Computed values

With r2SCAN+rVV10 with PBEsol's Born charges and ε∞, we obtain for perovskite SrHfO3 with 1 Y for Hf and 1 Nb for Hf in 8 formula units (lowest arrangement found, stress-free, space group P-1, pseudocubic axes a ≤ b ≤ c, single domain at 0 K and fixed strain) (remark: this method missed its lab check) an avg. static dielectric constant κ of 38.9, a static dielectric tensor component εaa of 45.3, a static εr along b of 41.8 and an εc(0) of 29.5.
With rev-vdW-DF2//r2SCAN+rVV10, we obtain for the reaction [C6H15O3Si]* + Hf(NMe2)4 → NMe2* + [C6H15O3Si]Hf(NMe2)3* (Hf(NMe2)4 = tetrakis(dimethylamido)hafnium) at a full inhibitor layer of trimethoxy(propyl)silane (bound by Si(nPr)(OMe)3 → SiC6H15O3* + ½ H2; 1.8 per nm²) on clean (111) surface of platinum (1.67 nm² periodic slab model) (remark: not checked against measurements; an unconfirmed saddle) an apparent activation energy relative to the separated reactants of 0.58 eV and a barrier height measured from the adsorbed state of 1.18 eV.
With r2SCAN, we obtain for an In atom (bonded to 5 O; to 4 O without the defect; 2.50 Å from the defect) at an O vacancy holding two H (charge +2; as one H on metal and a hydroxyl; the missing O was bonded to 2 In and 2 Ga; nearest metals Ga at 1.8 Å, In at 2.0 Å, Ga at 2.4 Å, In at 2.6 Å and In at 3.7 Å) in amorphous InGaZnO4 quenched at 270 K/ps (remark: not checked against measurements; a learned potential made the glass; without the cell's charged background, about 0.2 eV higher per unit of positive charge; with the core hole its sign may differ) an initial-state In 1s core-level shift (CLS) from the mean In binding energy in the defect-free film of 0.55 eV and an initial-state In 1s core-level binding energy shift relative to the same atom in the defect-free structure of 0.49 eV.
With rev-vdW-DF2, we obtain for the reaction Rh(acac)2* + O* → Rh(acac)* + CH3C(O)2CHC(CH3)O* on Rh(111) (acac: acetylacetonate) (remark: close to its periodic image, so may depend on the cell's size; DFT didn't follow the whole path) a d(Rh–O) at the transition state for the bond being cleaved of 3.20 Å, a TS C···O distance (bond formation) of 1.84 Å, a magnitude of the TS imaginary frequency with the slab atoms held fixed of 303 1/cm, a net adsorbate charge at the transition state from Bader analysis of -1.28 e and a zero-point energy correction to the forward activation energy of -0.05 eV.
With RPBE//rev-vdW-DF2, we obtain for the elementary step Si2H6* → SiH3SiH2* + H* on F-covered Mo(110) with 7.1 preadsorbed F atoms per nm² (periodic surface cell of 1.12 square nanometres) (remark: not checked against measurements; the layer rearranges into a higher form than its reference, and a lower one may exist; an adsorbate has partly split; an adsorbed state may be short-lived; it may split as it lands) a ΔE_rxn (species adsorbed separately) of -1.08 eV.
Calculations on gaseous AsF⁻ (doublet, anion of: arsenic monofluoride) with ωB97X-D3(BJ) yield an E_ZPE of 0.034 eV and an ωe of 542 1/cm.
Calculations on an N atom (in C9H17N2Zr; bonded to 2 C and Zr, and to Ir of the surface; one of 2 alike) of reacted ZrCp(NMe2)3 (split into C9H17N2Zr (on Ir) and C2H6N (on Ir)) on pristine iridium (111) substrate (adsorbed at a surface density of 0.98 × 10¹⁴ per cm²) with RPBE ΔSCF on r2SCAN+rVV10 geometries (remark: its lab check passed, but had no case like this; other products may be lower) yield a BE(N 1s) relative to the Fermi edge with single-line experimental calibration of 398.67 eV.
With RPBE//rev-vdW-DF2, we obtain for CH2CHCH adsorbed on Si-terminated tetragonal WSi2(112) (remark: the same calculation in rev-vdW-DF2 missed its lab check) a ΔE_form (ref. CH4(g) and H2(g)) of 3.30 eV.
Calculations on the gas-phase reaction V(OtBu)4 → V(OH)(OtBu)3 + Me2C=CH2 with ωB97M(2)//PBE0-D3(BJ) (remark: not checked against measurements) yield a heat of reaction at 298 K (ΔH, negative if exothermic) of 86.2 kJ/mol.
With BEEF-vdW on rev-vdW-DF2 geometries, we obtain for an ordered monolayer of the carboxylic acid C13H26O2 (R-COOH → RCOO* + ½ H2, R = dodecyl) on bare Co(0001) (remark: this kind of calculation missed its lab check) a molecular areal density of lowest energy per molecule (candidates 3.81, 4.76 and 5.44) of 3.81 molecules/nm².
Calculations on the reaction Hf-O-H* + SiH3(NiPr2) → Hf-O-SiH3* + HNiPr2 (next cycle's ligand exchange; following O-H* + HfCl4 → O-HfCl3* + HCl and then O-HfCl3* + H2O → O-HfCl2(OH)* + HCl and then O-HfCl2(OH)* + H2O → O-HfCl(OH)2* + HCl and then O-HfCl(OH)2* + H2O → O-Hf(OH)3* + HCl; the grafted Hf is bonded to one O and one OH of the surface) on hydroxylated (101) surface of α-cristobalite SiO2, 4.9 OH nm⁻², all single silanols (1.63 nm² simulation cell) with r2SCAN+rVV10 yield a r(Si-O), bond formed, in the product geometry of 1.62 Å and a r(H-O), bond formed, in the product geometry of 0.96 Å.
Calculations on the As(Si) defect in beta-trisilicon tetranitride (charge 0, spin 1/2, about Cs symmetry, nucleus: N with 2 Si at 1.68 to 1.71 Å and 1 As at 1.93 Å, 1.93 Å from the atom with the most spin, mean of 2 alike) with HSE06 (remark: this charge is never the stable one) yield an isotropic part of the nitrogen-14 hyperfine tensor of 91.9 MHz, a ¹⁴N anisotropic hyperfine constant b (A∥ = a + 2b) of 10.9 MHz, a CQ(¹⁴N) of -2.52 MHz, a ηQ of 0.68, a spin density integrated over the atom's Voronoi cell of 0.224 electrons and an atomic s spin population ρs (PAW sphere) of 0.031 electrons.
Calculations on one Ga-for-Si substitution 2.7 Å deep in IrSi(011) with Si termination (lattice constants ordered b < a < c) with r2SCAN+rVV10 on rescaled rev-vdW-DF2 geometries (remark: the same calculation in rev-vdW-DF2 missed its lab check on pure metals) yield a Ga-on-Si defect formation energy E_f (chemical potentials: gas-phase GaH3 − 3/2 H2 for Ga, elemental solid for Si) of -0.75 eV and a segregation energy relative to the equivalent site 4.5 Å below the surface (negative if this site is favored) of -0.14 eV.
Calculations on the reaction Ti(N(CH3)2)Cl2* → TiCl2* + N(CH3)2* on Si-terminated C54-TiSi2(111) with harmonic transition-state theory on optB88-vdW//rev-vdW-DF2 (remark: the same calculation in rev-vdW-DF2 missed its lab check on barriers) yield a log10(k1/s⁻¹), forward step, T = 200 °C of 8.2, a log10(k1/s⁻¹), forward step, T = 300 °C of 8.9, a log10(k1/s⁻¹), forward step, T = 400 °C of 9.4 and a 300 °C reverse rate constant per site at unit coverages, log10(k/s⁻¹) of 10.6.
With r2SCAN, we obtain for a N(Si)-C(Si) pair in elemental silicon-I (charge 0, C3v symmetry, local vibrational mode: the 2nd highest of 2, 2-fold degenerate) a harmonic ¹⁴N → ¹⁵N isotope shift for the defect N atom of -17.8 1/cm.
Calculations on the Cl(i) defect in Ru (elemental ruthenium) in P63/mmc (most favorable site, Cl 6-fold coordinated to Ru, μ_Cl referenced to HCl consumed and H2 formed) with r2SCAN (remark: not checked against measurements; the small cell strains the interstitial, raising its energy) yield a solution energy without ZPE correction of 7.78 eV and a ZPE-corrected solution energy of 7.81 eV.
With r2SCAN+rVV10, we obtain for cubic rocksalt (B1) AlN with zinc and titanium substituting 8.33% and 8.33% of the cations, respectively (stress-free, Al40Zn4Ti4N48 SQS supercell, one configuration) (remark: this method missed its lab check) a total energy relative to the wurtzite structure of 268.6 meV per formula unit.
With one-shot HSE06 on r2SCAN+rVV10 orbitals and geometries, we obtain for a vacuum-separated HfO2 (111) slab containing 3 cation planes and constructed from the non-centrosymmetric orthorhombic structure (space group Pca2_1) (polar along c, added OH⁻/H⁺ ion pairs at 1 per 45 Å² cell, anion on the positive face and cation on the negative) (remark: not checked against measurements; sensitive to the arrangement of H; the k-mesh can miss a band edge) an ionization potential (IP) on the positive-polarization side of 7.27 eV, an ionization potential of the negatively polarized surface of 6.89 eV, an electron affinity of the positive polar surface of 1.62 eV, an electron affinity (negative polarization face) of 1.23 eV and a calculated energy gap (counting any surface states) of 5.7 eV.
Calculations on single Rh atom on freestanding pristine monolayer 1T-ZrS2 (at the energy maximum along the penetration reaction coordinate) with r2SCAN+rVV10 yield an E_def of the sheet of 3.14 eV.
Calculations on a H(i)-Sc(Hf) pair in HfZrO4 (hafnium zirconate) in Pc (polar orthorhombic phase, Hf and Zr in alternate (001) planes, charge 0, C1 symmetry, local vibrational mode: the 2nd highest of 3, a bend or wag of H across its bond to O) with RPBE at r2SCAN's lattice yield a harmonic wavenumber of 863 1/cm.
Calculations on gaseous SnMe2I⁺ (singlet, cation of: iododimethyltin) with ωB97X-D3(BJ) yield an E_ZPE of 1.997 eV.
Calculations on the removal of one surface atom as AlI2(g) on clean Al(111) surface after uptake of 7.3 I atoms/nm² (in-plane supercell area: 0.83 nm2) with rev-vdW-DF2//r2SCAN+rVV10 (remark: not checked against measurements; a rebuilt layer, which a real surface needn't reach; an upper bound) yield a lowest removal energy found among the sites, with any ligands supplied by the surface of 2.08 eV.
With r2SCAN, we obtain for wurtzite-structure Al0.75Sc0.25N with 6.25% cation-site occupancy by silicon and 2.08% charge-compensating metal-site vacancies ((0001) film, biaxial strain ε = +1%, one Al32Sc12Si3N48 quasirandom cell, no domain walls) (remark: the same calculation in r2SCAN+rVV10 missed its lab check) a substrate-clamped piezoelectric constant d33,f in the out-of-plane direction of 11.00 pm/V.
With ωB97X-D3(BJ), we obtain for gaseous MoCp(NO)⁻ (quartet, anion of: (cyclopentadienyl)(nitrosyl)molybdenum) a Hirshfeld partial charge on molybdenum of 0.14 e, a Hirshfeld partial charge on the cyclopentadienyl (Cp) ligand of -0.49 e, a Hirshfeld charge on the nitrosyl ligand of -0.66 e, a Hirshfeld ρs(Mo) of 2.90, a Hirshfeld spin density on the cyclopentadienyl ligand of 0.33 and a Hirshfeld spin population on the nitrosyl ligand of -0.22.